| Crystal | System | Method | Remark | Result |
|---|---|---|---|---|
| diffusion of Mg along the Σ11 (113)[1-10] symmetric tilt GB in fcc Cu | - | RPBE | the same calculation in r2SCAN missed its lab check | migration barrier of the pair of substitutional Mg and a vacancy on Cu sites (along [1-10]) 0.79 eV; migration barrier of the pair of substitutional Mg and a vacancy on Cu sites (along [33-2]) 1.09 eV |
| Mg diffusion along the coincidence interface between Cu (111) and Ru (0001) | commensurate 13:12 supercell, rotated 16.1°, with Ru strained -2.7%/-2.7% | r2SCAN | this method missed its lab check; an idealized interface | migration barrier of the pair of substitutional Mg and a vacancy on Cu sites (along [-101]) 0.81 eV; migration barrier of the pair of substitutional Mg and a vacancy on Cu sites (along [1-21]) 0.81 eV |